Computed values

## YGe2SbTe5 in P3m1, P3m1-ordered, unlike-pair fraction 40%
rVV10 results
relative energy taking the P3m1 atomic ordering with 20% unlike-species pairs as zero: 18.94 meV atom⁻¹

## Zn2HgCdS4 in P3m1, P3m1-ordered, unlike-pair fraction 10%
Stillinger-Weber (force field) results
relative energy taking the P3m1 atomic ordering with 20% unlike-species pairs as zero: 0.239 meV atom⁻¹

## Zn4S2SeTe in P3m1, P3m1-ordered, unlike-pair fraction 10%
r²SCAN results
remark: doubtful: it includes the strain energy of another functional's geometry
relative energy taking the P3m1 atomic ordering with 20% unlike-species pairs as zero: 0.045 meV atom⁻¹

## Sc2GaInN4 in P3m1, P3m1-ordered, unlike-pair fraction 30%
GGA-PBEsol results
relative energy taking the P3m1 atomic ordering with 20% unlike-species pairs as zero: 3.423 meV atom⁻¹

## MoWSi2C4 in P3m1, P3m1-ordered, unlike-pair fraction 10%
SevenNet-l3i5 (machine-learned potential) results
relative energy taking the P3m1 atomic ordering with 20% unlike-species pairs as zero: -13.31 meV atom⁻¹

## Al2GaScN4 in P3m1, P3m1-ordered, unlike-pair fraction 30%
LDA results
remark: doubtful: it includes the strain energy of another functional's geometry
relative energy taking the P3m1 atomic ordering with 20% unlike-species pairs as zero: 4.413 meV atom⁻¹

## Zn3HgCd2Te6 in P3m1, P3m1-ordered, unlike-pair fraction 40%
GGA-PBEsol results
relative energy taking the P3m1 atomic ordering with 20% unlike-species pairs as zero: 0.565 meV atom⁻¹

## SnSSe in P3m1, P3m1-ordered, unlike-pair fraction 10%
LDA results
remark: doubtful: it includes the strain energy of another functional's geometry
relative energy taking the P3m1 atomic ordering with 20% unlike-species pairs as zero: -0.061 meV atom⁻¹